DFT results

* monoclinic Si₆C₆H₇ in #8: evGW0 theoretical band gap 4.28 eV
* tetragonal ordered Rb₀.₅Na₀.₅InTe₂ in #124: r²SCAN+rVV10 weighted surface energy γ̄ (Wulff shape) 0.33 J/m2, proportion of the equilibrium particle surface occupied by the dominant facet type 37 %, degree of flatness of the equilibrium particle shape 1, Wulff shape elongation 1.95, sphericity of the Wulff shape 0.90, formation energy at a particle size of 5 nm -0.717 eV/atom
* CsSi3BP4 in P21/m: vdW-DF-cx formation enthalpy -0.32 eV/atom
* RbCu2TaTe2Se2 in Ama2: r²SCAN+rVV10 formation enthalpy -0.69 eV/atom